First-principles data

spinel CdSc2Se4; PET-OMat-S (machine-learned potential); formation enthalpy -1.4 eV atom⁻¹
Co6TaTi (P4/mmm); DFT-PBEsol; formation enthalpy -0.3 eV atom⁻¹